Si (Fd3̄m), Nb on Si's site at the Frank partial of vacancy type, Burgers vector 1/3⟨111⟩, line along ⟨110⟩, fault plane (111), core structure: 5/7 ring, with every atom fourfold, one defect per 15.4 Å of line by r2SCAN → nearest-neighbor distance of Nb at the dislocation core, charge state 0 2.46 Å, Löwdin charge on Nb at the dislocation core in charge state 0 0.47 e, Hirshfeld magnetic moment of Nb at the dislocation core in charge state 0 0.71 Bohr magnetons, distance of the lowest-energy site from the dislocation core centre, charge state 0 1.5 Å, excess Voronoi volume, in the undecorated dislocation core, of the lowest-energy site for defect charge 0 5.8 %